Crystal & Space group & Case & Theory & Remark & Result \\
\hline
hydroxylated α-cristobalite SiO$_{2}$(101) (single silanols, 4.9 OH/nm²) & - & band of the O-H stretch of OH bonded to Hf (the higher in wavenumber of 2 such; one mode per cell) at the reacting site after the step Hf-O-H* + Ti(OMe)4 → Hf-O-Ti(OMe)3* + MeOH (earlier: HfCl4 binds at O-H and loses Cl as HCl, then H2O replaces the grafted group's Cl with OH, releasing HCl (three times)), in-plane cell area of 1.6 nm² & rev-vdW-DF2 & such values missed their lab check in r2SCAN+rVV10; the product may have lower forms & harmonic vibrational frequency 3765 cm^-1 \\
indium zinc oxide (amorphous, 2 In per 1 Zn) & - & Zn atom (bonded to 4 O; 3.60 Å from the defect) at an O vacancy holding two H (charge +2; as one H on metal and a hydroxyl; the missing O was bonded to 2 In and 2 Zn; nearest metals Zn at 2.2 Å, In at 2.2 Å, Zn at 2.3 Å, In at 2.6 Å and In at 2.9 Å) & r2SCAN & not checked against measurements; a learned potential made the glass; includes a lasting rearrangement of the glass; without the cell's charged background, about 0.2 eV higher per unit of positive charge; with the core hole its sign may differ & Zn 1s binding energy shift in the initial-state approximation, relative to the Zn mean in the pristine film -0.05 eV; initial-state contribution to the Zn 1s binding energy shift, referenced to the same atom with no defect present 0.12 eV \\
hexagonal TaSi$_{2}$ (tantalum disilicide) & P6$_{2}$22, no. 180 & V_Ta–Cl complex, Cl adjacent to 5 Si and 1 Ta, including the cost of creating the Ta vacancy, relative to gas-phase Cl$_{2}$ and pure tantalum & PBEsol on rescaled r2SCAN geometries & not checked against measurements & E$_{sol}$ (no ZPE) 5.30 eV; impurity solution energy after r2SCAN zero-point correction 5.33 eV \\
hexagonal MoSi$_{2}$(10$\bar{1}$1), Si termination, with P in a subsurface interstitial site & - & areal phosphorus concentration 1.4 nm⁻², lowest-energy configuration with the atom in the first 2.15 Å below the surface & RPBE on rescaled rev-vdW-DF2 geometries & the same calculation in rev-vdW-DF2 missed its lab check on pure metals; a host atom moved far off its site; metastable, as a structure with a displaced host atom lies over 1 eV lower & absorption energy of P relative to PH$_{3}$(g) − 3/2 H$_{2}$(g) (negative = exothermic) 2.84 eV; relative energy vs. surface P 3.80 eV \\
zinc-blende SiGe & - & tantalum at the silicon position (TaSi), an ordered alloy, charge 0, spin 1/2, about D2d symmetry, nucleus: Ge with 3 Si at 2.39 to 2.40 Å and 1 Ta at 2.53 Å, 2.53 Å from the atom with the most spin, mean of 4 alike & PBEsol on HSE06 geometries & - & Voronoi spin population of the atom 0.023 electrons \\
a single Mn adatom at an A step (with a square microfacet) of Rh(111) & - & - & r2SCAN+rVV10 & this method missed its lab check on barriers; the slab's magnetism may be an artefact & terrace migration energy for hopping, upper terrace 0.111 eV; energy barrier for hops parallel to the step, at its lower edge 0.414 eV; interlayer hopping barrier E$_{a}$, upper step edge → lower terrace 0.461 eV; Ehrlich–Schwoebel barrier for hopping (step-descent saddle energy minus terrace saddle energy) 0.509 eV; push-out barrier for step descent, from the upper edge 0.702 eV; Ehrlich-Schwoebel (ES) barrier, exchange mechanism, as descent saddle minus terrace saddle 0.751 eV \\
CH$_{2}$C adsorbed on Al/Cu-terminated η2-CuAl(001) (axes b < c < a) & - & - & optB88-vdW//rev-vdW-DF2 & the same calculation in rev-vdW-DF2 missed its lab check & formation energy w.r.t. CH$_{4}$(g) + H$_{2}$(g) 2.65 eV \\
gaseous NiI & - & name: nickel monoiodide & binary-encounter-Bethe (BEB) theory on G0W0 levels//ωB97X-D3(BJ) & not checked against measurements & total ionisation cross section σ$_{ion}$ for 10 eV electrons 0.376 Å²; total ionisation cross section σ$_{ion}$ for 12 eV electrons 1.21 Å²; total ionisation cross section σ$_{ion}$ for 15 eV electrons 2.53 Å²; total ionisation cross section σ$_{ion}$ for 20 eV electrons 4.23 Å²; total ionisation cross section σ$_{ion}$ for 30 eV electrons 6.52 Å²; total ionisation cross section σ$_{ion}$ for 50 eV electrons 8.35 Å² \\
bare Ga$_{2}$O$_{3}$(010) in its β phase & - & ordered monolayer of the carboxylic acid C9H18O2 (R-COOH → RCOO* + H*, R = octyl, H* on a surface anion), molecular coverage 1.46 nm⁻², 1 per periodic cell & r2SCAN+rVV10 on rev-vdW-DF2 geometries & this kind of calculation missed its lab check; such changes were mostly too negative & Φ$_{coated}$ − Φ$_{uncoated}$ (step in E$_{vac}$ at zero band bending) -1.29 eV \\
monoclinic hafnium oxide & P2$_{1}$/c, no. 14 & aluminum at the hafnium position paired with indium at the hafnium position (AlHf–InHf), charge -1, spin 1/2, about C1 symmetry, nucleus: In with 6 O at 2.09 to 2.37 Å, part of the defect, 2.66 Å from the atom with the most spin & HSE06 & this charge is never the stable one; the isotropic part lacks core polarization & isotropic part of the ¹¹⁵In hyperfine interaction -49.3 MHz; anisotropic ¹¹⁵In hyperfine interaction constant b (A∥ = a + 2b) 3.58 MHz \\
wurtzite GaN & P63mc & Fe on Ga's site next to interstitial Be, charge +2, Cs symmetry, local vibrational mode: the highest of 5 & r2SCAN & - & harmonic frequency 845 cm^-1; harmonic frequency ω with nitrogen-15 substituted for one nitrogen-14 atom at a distance of 1.66 Å from the defect's beryllium 840 cm^-1 \\
inward F diffusion at Cu(111) & - & adsorbed fluorine at 5.9 atoms per nm² (3 per cell), only the most loosely bound atom leaving the adlayer, from its most favorable surface site to its most favorable site at most 2.15 Å below the surface & rev-vdW-DF2 & not checked against measurements; a lower route may have been missed; rough, as the saddle is mainly a motion of other atoms; the saddle leads to a state with another adatom moved & ZPE-corrected barrier minus uncorrected barrier 0 eV; frequency prefactor evaluated at 300 °C 2.2e+12 s⁻¹ \\
In-Ga-Zn oxide (amorphous, 3:1:1 metal atomic ratio) & - & O atom (bonded to 2 In and 1 Ga; 3.75 Å from the defect) at interstitial H (charge -1; as a hydroxyl; nearest metals Ga at 2.5 Å, In at 2.6 Å, In at 2.7 Å, Zn at 2.8 Å and In at 2.8 Å) & r2SCAN & not checked against measurements; a learned potential made the glass; it may ionize in a larger cell; metals trap two of the electrons, and in HSE06 such forms are almost never as stable as charge +1; without the cell's charged background, about 0.2 eV higher per unit of positive charge; with the core hole its sign may differ & O 1s binding energy shift in the initial-state approximation, relative to the O mean in the pristine film 0.01 eV; initial-state contribution to the O 1s binding energy shift, referenced to the same atom with no defect present -0.05 eV \\
cubic Al3 In1 P4 & P$\bar{4}$3m, no. 215 & ruthenium interstitial defect (Ru$_{\mathrm{i}}$), ordered alloy & r2SCAN with HSE06 band edges & a lower state may be missing & zero-phonon line for hole capture in charge state 0 1.28 eV; structural relaxation energy after a defect of charge 0 captures a hole 0.22 eV; average phonon energy ⟨ħω⟩ for hole trapping at a defect of charge 0 33 meV; lower bound on the Huang–Rhys factor S for hole capture in charge state 0 6.5; classical hole capture barrier (q = 0) 1.32 eV; photoluminescence linewidth at 300 K for recombination of a valence-band hole with the defect in charge state 0 0.27 eV \\
indium zinc oxide (amorphous, 1 In per 3 Zn) & - & O atom (bonded to 1 In and 3 Zn; 2.79 Å from the defect) at an O vacancy with one H 2.4 Å away (charge -1; as H on metal; the missing O was bonded to 1 In and 3 Zn; the metals nearest to the vacant site are In at 1.7 Å, Zn at 1.8 Å, Zn at 2.0 Å, Zn at 2.3 Å and In at 3.3 Å) & HSE06 on r2SCAN geometries & such values missed their lab check; a learned potential made the glass; it may ionize in a larger cell; metals trap two of the electrons, and in HSE06 such forms are almost never as stable as charge +1 & ¹⁷O quadrupole coupling C_Q (eQV_zz/h) 5.08 MHz \\
CrF$_{3}$(01$\bar{1}$2) at its fivefold site & - & reaction CrCl* + F* + HCl(g) → CrCl2* + HF(g) at a top Cr atom (originally bonded to 5 F), surface area of 1.27 nm² per cell & r2SCAN+rVV10 & not checked against measurements; a state may be metastable & ligand uptake energy (negative = exothermic) 0.17 eV \\
cubic Cd1 Mg3 Te4 & P$\bar{4}$3m, no. 215 & cobalt interstitial defect (Co$_{\mathrm{i}}$), ordered alloy, elemental reference states for all atomic chemical potentials & HSE06 & a lower state may be missing; a hybrid suits this metal reservoir poorly; not checked against measurements & defect formation energy at mid-gap 0.81 eV; most stable charge state with the Fermi level at midgap 1 e; defect formation energy ΔH$_{D}$,q (q = +2, E$_{F}$ = E$_{V}$) -1.27 eV; defect formation energy ΔH$_{D}$,q (q = +1, E$_{F}$ = E$_{V}$) -0.56 eV; defect formation energy ΔH$_{D}$,q (q = -1, E$_{F}$ = E$_{V}$) 4.47 eV \\
fluorinated α-Al$_{2}$O$_{3}$(0001) with 15.3 F/nm² & - & ligand transfer F* + SiBr4 → Br* + SiFBr3, which hands Br to a top Al atom (originally bonded to 3 O and 3 F), surface area of 1.37 nm² per cell & transition-state theory on ωB97M-V//r2SCAN+rVV10 & r2SCAN+rVV10 missed its lab check on barriers; a higher saddle may lie on the way; a surface atom is also pulled from its site & log10 of the rate per empty site in s⁻¹ for gas-phase reactant at 1 Torr crossing the barrier at 150 °C -32.6; log10 of the rate per empty site in s⁻¹ for gas-phase reactant at 1 Torr crossing the barrier at 250 °C -26.1; log10 of the rate per empty site in s⁻¹ for gas-phase reactant at 1 Torr crossing the barrier at 350 °C -21.7; log10(k/s⁻¹) from the adsorbed state at 150 °C -24.7; log10(k/s⁻¹) from the adsorbed state at 250 °C -17.5; log10(k/s⁻¹) from the adsorbed state at 350 °C -12.6 \\
interstitial C near the interface of SiO2 on the polar faces of 4H-SiC (model 3) & - & 0.6 Å into the amorphous SiO2 from interface 2, the C face, (000-1), of 4H-SiC against SiO2, bonded to 1 C + 1 O at charge +2, bonded to 1 C + 1 H + 1 O + 1 Si at charge -2, Fermi level at the VBM of 4H-SiC, against graphite & HISS & one site in one model; includes a wider rearrangement of the stack; the defect moves or rebonds away from this site; not checked against measurements & formation energy for a defect charge of -2 9.23 eV \\
single lead adatom on a bare InP(110) surface & - & - & transition-state theory on HSE06//r2SCAN+rVV10 with r2SCAN+rVV10's prefactor & the same calculation in r2SCAN+rVV10 missed its lab check on barriers & adatom hop rate per path along the second-easiest diffusion direction at 25 °C 0.0011 s⁻¹; adatom hop rate per path along the second-easiest diffusion direction at 100 °C 1.2 s⁻¹; adatom hop rate per path along the second-easiest diffusion direction at 250 °C 3600 s⁻¹; adatom hop rate per path along the second-easiest diffusion direction at 400 °C 300000 s⁻¹ \\
In-Ga-Zn oxide (amorphous, 2:1:1 metal atomic ratio) & - & In atom (bonded to 7 O; to 6 O without the defect; 2.98 Å from the defect) at an O vacancy with one H 2.1 Å away (charge -1; as H on metal; the missing O was bonded to 2 Ga and 1 Zn; the metals nearest to the vacant site are Ga at 1.6 Å, Zn at 1.9 Å, Ga at 1.9 Å, Ga at 2.7 Å and Zn at 3.4 Å) & r2SCAN & not checked against measurements; a learned potential made the glass; it may ionize in a larger cell; metals trap two of the electrons, and in HSE06 such forms are almost never as stable as charge +1; without the cell's charged background, about 0.2 eV higher per unit of positive charge; with the core hole its sign may differ & In 1s binding energy shift in the initial-state approximation, relative to the In mean in the pristine film 0.14 eV; initial-state contribution to the In 1s binding energy shift, referenced to the same atom with no defect present 0.44 eV \\
rock-salt MgO co-substituted on the Mg site by 1 B and 1 Li in 16 formula units & - & zero-stress geometry with Cm symmetry, lowest-energy atomic arrangement found, axes chosen so that a$_{pc}$ ≤ b$_{pc}$ ≤ c$_{pc}$ & PBEsol on r2SCAN+rVV10 geometries & this method missed its lab check & aa component of the electronic dielectric tensor 3.15; ε$_{∞}$ along b 3.15; high-frequency relative permittivity parallel to the c axis 3.16 \\
gas-phase reaction Ru(chd)(CO)2 + cyclo[NHSiH2NHSiH2] → RuH(cyclo[NSiH2NHSiH2])(chd)(CO)2 & - & second reactant: a molecular model of a silazane ring of two Si; surface modeled: silicon nitride; chd: 1,3-cyclohexadiene & ωB97X-D3(BJ) & - & r(H···N) in the product (cleaved bond) 2.44 Å; Mayer bond order of the new Ru-H bond in the product 0.88; Mayer bond order of the new Ru-N bond in the product 0.57 \\
HfZrO$_{4}$ (HZO) & Pc, no. 7 & aluminum at the hafnium position paired with tungsten at the hafnium position (AlHf–WHf), ordered phase of the alloy, minimum-energy defect configuration at each q & HSE06 & the supercell may bias an open shell's anisotropy; it may have changed its form; not checked against measurements & defect level E(0/-1) − E$_{v}$, (001) biaxial strain of +2% 3.974 eV \\